Computed values

1. B2 nickel monoaluminide, S-on-Ni substitution: DFT (r2SCAN) (remark: not checked against measurements) Ω_rel 6.8 Å3, formation energy sensitivity to equibiaxial tensile strain in the (001) plane, ∂E_form/∂ε -54 meV/%, strain coefficient of the formation energy for uniaxial stress along [100], tension positive -17 meV/%
2. face-centered cubic aluminum, vacancy–Si defect pair (V_Al–Si_Al), ground-state configuration along the migration path: RPBE (remark: a rival form or path lies close; the same calculation in PBEsol missed its lab check) Ω_rel -7.9 Å3
3. molybdenum (Mo) (space group No. 229), vacancy–Sn defect pair (V_Mo–Sn_Mo), ground-state configuration along the migration path: DFT (PBEsol) (remark: this method missed its lab check) Ω_rel -2.3 Å3
4. 4H-silicon carbide, W at an interstitial site, ground-state configuration in each charge state: DD-r2SCAN (remark: not checked against measurements) relaxation volume (charge state +1, electron reservoir at the VBM) 15.3 Å3, defect relaxation volume in charge state +1 at EF = E_CBM 15.8 Å3, dΔE_f/dε for (001) in-plane biaxial strain (positive in tension), q = +1, εF = 0 at the VBM -550 meV/%, strain derivative of the defect formation energy under uniaxial tension along [100], charge state +1, Fermi level at the VBM -219 meV/%
5. carbon (C) (space group No. 227), Si–B defect pair (Si_C–B_C), ground-state configuration in each charge state: DD-r2SCAN (remark: the pair may not be bound) relaxation volume (charge state -1, electron reservoir at the VBM) 10.7 Å3, defect relaxation volume in charge state -1 at EF = E_CBM 9.8 Å3, dΔE_f/dε for (001) in-plane biaxial strain (positive in tension), q = -1, εF = 0 at the VBM -560 meV/%, dE_f/dε for uniaxial stress ∥ [110] (ε > 0 in tension, q = -1, EF = E_VBM, min. over orientations) -279 meV/%, max ∂E_form/∂ε for [110] uniaxial stress, tension positive, maximum taken over orientations, charge state q = -1, εF = VBM -275 meV/%
6. tantalum metal (Ta) (space group No. 229), substitutional W: RPBE (remark: the same calculation in PBEsol missed its lab check) Ω_rel -2.7 Å3, formation energy sensitivity to equibiaxial tensile strain in the (110) plane, ∂E_form/∂ε 31 meV/%, strain coefficient of the formation energy for uniaxial stress along [100], tension positive 8 meV/%
7. beta-silicon nitride, B–B defect pair (B_Si–B_Si), ground-state configuration in each charge state: DD-r2SCAN (remark: the pair may not be bound; not checked against measurements) relaxation volume (charge state -2, electron reservoir at the VBM) -13.1 Å3, defect relaxation volume in charge state -2 at EF = E_CBM -17.6 Å3, dΔE_f/dε for (001) in-plane biaxial strain (positive in tension), q = -2, εF = 0 at the VBM 357 meV/%, dE_f/dε for uniaxial stress ∥ [100] (ε > 0 in tension, q = -2, EF = E_VBM, min. over orientations) 96 meV/%, max ∂E_form/∂ε for [100] uniaxial stress, tension positive, maximum taken over orientations, charge state q = -2, εF = VBM 112 meV/%
8. titanium mononitride (TiN) (space group No. 225), helium trapped by the nitrogen vacancy, He coordinated by 3 Ti and 3 N: DFT (r2SCAN) (remark: rough, from a coarse k-mesh) Ω_rel 4.2 Å3
9. rutile germanium oxide (space group No. 136), N–F defect pair (N_O–F_O), ground-state configuration in each charge state: DFT (r2SCAN) (remark: not checked against measurements) relaxation volume (charge state +1, electron reservoir at the VBM) 3.7 Å3, defect relaxation volume in charge state +1 at EF = E_CBM 11.9 Å3
10. Ni5Al3 (space group No. 65), Al vacancy, Al at 4j, with b > a: DFT (r2SCAN) ΔV_rel, 192-site supercell -6.3 Å3, vacancy-to-nearest-Ni distance 2.33 angstrom
11. m-hafnium dioxide, Li–Al defect pair (Li_i–Al_Hf), ground-state configuration in each charge state: hybrid DFT (HSE06) (remark: not checked against measurements) relaxation volume ΔV_rel of the 0 charge state -3.1 Å3, formation energy sensitivity to equibiaxial tensile strain in the (001) plane for the defect with charge 0, ∂E_form/∂ε 146 meV/%, slope of defect formation energy vs. axial tensile strain, uniaxial stress in the [100] direction, q = 0 27 meV/%
12. monoclinic zirconium oxide (space group No. 14), Os-on-Zr substitution, ground-state configuration in each charge state: DFT (r2SCAN) (remark: not checked against measurements) relaxation volume ΔV_rel of the 0 charge state -0.8 Å3
13. alpha-quartz silicon dioxide, Te-on-O substitution, ground-state configuration in each charge state: DFT (r2SCAN) (remark: not checked against measurements) relaxation volume (charge state +1, electron reservoir at the VBM) 37.3 Å3, defect relaxation volume in charge state +1 at EF = E_CBM 52.2 Å3
14. cubic Y2O3 (space group Ia-3), interstitial H, in its lowest form at each charge: hybrid DFT (HSE06) (remark: not checked against measurements) relaxation volume (charge state -1, electron reservoir at the VBM) 3.6 Å3, defect relaxation volume in charge state -1 at EF = E_CBM -1.0 Å3, dΔE_f/dε for (001) in-plane biaxial strain (positive in tension), q = -1, εF = 0 at the VBM -34 meV/%, dE_f/dε for uniaxial stress ∥ [110] (ε > 0 in tension, q = -1, EF = E_VBM, min. over orientations) -20 meV/%, max ∂E_form/∂ε for [110] uniaxial stress, tension positive, maximum taken over orientations, charge state q = -1, εF = VBM -7 meV/%
15. periclase (magnesia), Os-on-Mg substitution, ground-state configuration in each charge state: hybrid DFT (HSE06) (remark: not checked against measurements) relaxation volume ΔV_rel of the 0 charge state 1.8 Å3, formation energy sensitivity to equibiaxial tensile strain in the (001) plane for the defect with charge 0, ∂E_form/∂ε -26 meV/%, slope of defect formation energy vs. axial tensile strain, uniaxial stress in the [110] direction, q = 0 -12 meV/%
16. zincblende Si0.5Ge0.5, vanadium at an interstitial site, ordered alloy, lowest-energy configuration for each charge state: DFT (r2SCAN) (remark: not checked against measurements) relaxation volume (charge state +2, electron reservoir at the VBM) 10.4 Å3, defect relaxation volume in charge state +2 at EF = E_CBM 4.8 Å3, dΔE_f/dε for (001) in-plane biaxial strain (positive in tension), q = +2, εF = 0 at the VBM -71 meV/%, strain derivative of the defect formation energy under uniaxial tension along [110], charge state +2, Fermi level at the VBM -34 meV/%
17. hafnium orthosilicate (HfSiO4) (space group No. 141), vacancy–B defect pair (V_O–B_Si), ground-state configuration in each charge state: DFT (r2SCAN) (remark: not checked against measurements) relaxation volume (charge state +1, electron reservoir at the VBM) -5.0 Å3, defect relaxation volume in charge state +1 at EF = E_CBM -1.0 Å3, dΔE_f/dε for (001) in-plane biaxial strain (positive in tension), q = +1, εF = 0 at the VBM 38 meV/%, dE_f/dε for uniaxial stress ∥ [100] (ε > 0 in tension, q = +1, EF = E_VBM, min. over orientations) -34 meV/%, max ∂E_form/∂ε for [100] uniaxial stress, tension positive, maximum taken over orientations, charge state q = +1, εF = VBM 70 meV/%
18. c-boron nitride, H–C defect pair (H_i–C_N), ground-state configuration in each charge state: hybrid DFT (HSE06) (remark: not checked against measurements) relaxation volume ΔV_rel of the 0 charge state 3.8 Å3, lowest (most negative or least positive) strain derivative of the formation energy among defect orientations, (001) biaxial tension, q = 0 -181 meV/%, maximum dE_f/dε over defect orientations for biaxial tensile strain in the (001) plane, charge state 0 -133 meV/%, strain sensitivity of the defect formation energy under [110] uniaxial tensile stress, signed minimum over orientations (q = 0) -112 meV/%, rate of change of the formation energy with uniaxial-stress tensile strain along [110], q = 0, highest value over orientations -67 meV/%
19. alpha-Al2O3 (space group R-3c), interstitial Br, in the lowest form on its migration path: DFT (r2SCAN) (remark: a rival form or path lies close; not checked against measurements) relaxation volume (charge state +1, electron reservoir at the VBM) 26.3 Å3, defect relaxation volume in charge state +1 at EF = E_CBM 34.3 Å3
20. β-Ga2O3 (space group C2/m), N on O's site next to a vacancy of O, in its lowest form at each charge: DFT (r2SCAN) (remark: not checked against measurements) relaxation volume (charge state -1, electron reservoir at the VBM) 0.9 Å3, defect relaxation volume in charge state -1 at EF = E_CBM -6.3 Å3, dΔE_f/dε for (001) in-plane biaxial strain (positive in tension), q = -1, εF = 0 at the VBM 22 meV/%, strain derivative of the defect formation energy under uniaxial tension along [100], charge state -1, Fermi level at the VBM -69 meV/%
21. zincblende gallium(III) arsenide, P-on-Ga substitution, ground-state configuration in each charge state: DD-r2SCAN relaxation volume (charge state +1, electron reservoir at the VBM) 3.2 Å3, defect relaxation volume in charge state +1 at EF = E_CBM 21.5 Å3, dΔE_f/dε for (001) in-plane biaxial strain (positive in tension), q = +1, εF = 0 at the VBM -17 meV/%, strain derivative of the defect formation energy under uniaxial tension along [110], charge state +1, Fermi level at the VBM -8 meV/%
22. gold (Au) (space group No. 225), vacancy–Ag defect pair (V_Au–Ag_Au), ground-state configuration along the migration path: RPBE (remark: a rival form or path lies close; the same calculation in PBEsol missed its lab check) Ω_rel -7.8 Å3
23. wurtzite GaN (space group P63mc), Li on Ga's site next to interstitial F, in its lowest form at each charge: DD-r2SCAN (remark: the pair may not be bound; not checked against measurements) relaxation volume (charge state -3, electron reservoir at the VBM) 11.8 Å3, defect relaxation volume in charge state -3 at EF = E_CBM -6.3 Å3, dΔE_f/dε for (001) in-plane biaxial strain (positive in tension), q = -3, εF = 0 at the VBM -145 meV/%, dE_f/dε for uniaxial stress ∥ [100] (ε > 0 in tension, q = -3, EF = E_VBM, min. over orientations) -57 meV/%, max ∂E_form/∂ε for [100] uniaxial stress, tension positive, maximum taken over orientations, charge state q = -3, εF = VBM -45 meV/%
24. rhombohedral LaAlO3 (space group R-3c), interstitial Cl, in the lowest form on its migration path: hybrid DFT (HSE06) (remark: rough, as the host's stress is far from linear; a rival form or path lies close; depends on the cell's size; not checked against measurements) relaxation volume (charge state +1, electron reservoir at the VBM) 27.2 Å3, defect relaxation volume in charge state +1 at EF = E_CBM 25.8 Å3
25. bixbyite In2O3 (space group Ia-3), interstitial O, in its lowest form at each charge: DFT (r2SCAN) (remark: not checked against measurements) relaxation volume (charge state +1, electron reservoir at the VBM) 9.3 Å3, defect relaxation volume in charge state +1 at EF = E_CBM 14.7 Å3
26. wurtzite aluminum nitride (space group No. 186), Hg-on-Al substitution, ground-state configuration in each charge state: DFT (r2SCAN) (remark: not checked against measurements) relaxation volume (charge state +1, electron reservoir at the VBM) 11.3 Å3, defect relaxation volume in charge state +1 at EF = E_CBM 18.0 Å3, dΔE_f/dε for (001) in-plane biaxial strain (positive in tension), q = +1, εF = 0 at the VBM -135 meV/%, dE_f/dε for uniaxial stress ∥ [100] (ε > 0 in tension, q = +1, EF = E_VBM, min. over orientations) -93 meV/%, max ∂E_form/∂ε for [100] uniaxial stress, tension positive, maximum taken over orientations, charge state q = +1, εF = VBM -26 meV/%
27. disilicon dinitride oxide (Si2N2O) (space group No. 36), In at an interstitial site, ground-state configuration along the migration path: DFT (PBEsol) (remark: not checked against measurements) relaxation volume (charge state +1, electron reservoir at the VBM) 12.0 Å3, defect relaxation volume in charge state +1 at EF = E_CBM 22.4 Å3
28. L12 scandium trialuminide, Zn-on-Sc substitution: DFT (r2SCAN) (remark: not checked against measurements) Ω_rel -1.1 Å3, formation energy sensitivity to equibiaxial tensile strain in the (001) plane, ∂E_form/∂ε 11 meV/%, strain coefficient of the formation energy for uniaxial stress along [100], tension positive 4 meV/%
29. AuAl (space group No. 11), Au on the Al site, Wyckoff multiplicity 2, site symmetry m, lowest such form found, β = 92°: DFT (r2SCAN) ΔV_rel, 96-site supercell 3.2 Å3, Q_Bader(Au), antisite -0.49 e
30. silicon-I, In–Ga defect pair (In_Si–Ga_Si), ground-state configuration in each charge state: hybrid DFT (HSE06) relaxation volume (charge state -1, electron reservoir at the VBM) 15.0 Å3, defect relaxation volume in charge state -1 at EF = E_CBM 17.8 Å3, dΔE_f/dε for (001) in-plane biaxial strain (positive in tension), q = -1, εF = 0 at the VBM -115 meV/%, dE_f/dε for uniaxial stress ∥ [110] (ε > 0 in tension, q = -1, EF = E_VBM, min. over orientations) -81 meV/%, max ∂E_form/∂ε for [110] uniaxial stress, tension positive, maximum taken over orientations, charge state q = -1, εF = VBM -26 meV/%
31. B2 RuAl (space group Pm-3m), Ta on Ru's site: RPBE (remark: not checked against measurements) Ω_rel 7.3 Å3, formation energy sensitivity to equibiaxial tensile strain in the (001) plane, ∂E_form/∂ε -94 meV/%, strain coefficient of the formation energy for uniaxial stress along [100], tension positive -32 meV/%
32. dihafnium silicide (Hf2Si) (space group No. 140), off-center N on the Si site: DFT (r2SCAN) ΔV_rel, 192-site supercell -8.9 Å3, shortest defect–Si distance 1.97 angstrom, displacement of the N defect atom from its site center 0.70 angstrom